First-principles data

RPBE//rev-vdW-DF2 predicts that surface decomposition of C2H4* to CH2CH* + H* on the Si termination of tetragonal-phase MoSi2(112) (remark: the surface itself rearranges) has an ETS − EIS, with the adsorbed reactant as initial state of 1.33 eV and a transition-state energy referenced to the vapour-phase reactant of 0.62 eV.
RPBE//rev-vdW-DF2 predicts that the reaction BC* → B* + C* on Al-terminated θ-CuAl2(001) (remark: the saddle has no imaginary mode on a rigid slab; the barrier may be too low, as DFT didn't follow the whole path) has an ETS − EIS, with the adsorbed reactant as initial state of 1.85 eV.
r2SCAN+rVV10//rev-vdW-DF2 predicts that the reaction Ni(Cp)* → Ni(cyclo[CCHCHCHCH])* + H* on Al/Ni-terminated NiAl(110) precovered with 1.8 Ni(Cp) per nm² (slab area 1.64 × 10⁻¹⁴ cm² per cell) (remark: the same calculation in rev-vdW-DF2 missed its lab check on clean surfaces' barriers) has an ETS − EIS, with the adsorbed reactant as initial state of 1.81 eV and a reverse activation barrier from the separately adsorbed products of 1.09 eV.
RPBE//rev-vdW-DF2 predicts that the elementary step CH2NH2* + * → CH2* + NH2* on Co(0001) has an ETS − EIS, with the adsorbed reactant as initial state of 0.99 eV.
RPBE//rev-vdW-DF2 gives CH3NC(CH3)NCH(a) → CH3NC(CH3)NC(a) + H(a) on the Ru(0001) facet an ETS − EIS, with the adsorbed reactant as initial state of 0.55 eV.
r2SCAN+rVV10//rev-vdW-DF2 gives the elementary step Al(C2H5)2Cl* → Al(C2H5)Cl* + C2H5* on IrAl(110) with mixed Al/Ir termination (remark: the same calculation in rev-vdW-DF2 missed its lab check) an ETS − EIS, with the adsorbed reactant as initial state of 0.09 eV and a transition-state energy referenced to the vapour-phase reactant of -2.33 eV.
rev-vdW-DF2 predicts that the elementary step CCHCO* + * → CHC* + CO* on Mo(110) (remark: this method missed its lab check) has an ETS − EIS, with the adsorbed reactant as initial state of 0.73 eV.
optB88-vdW//rev-vdW-DF2 predicts that CH2N* → CH2* + N* on Co/Si-terminated CoSi(100) (remark: the same calculation in rev-vdW-DF2 missed its lab check) has an ETS − EIS, with the adsorbed reactant as initial state of 1.40 eV.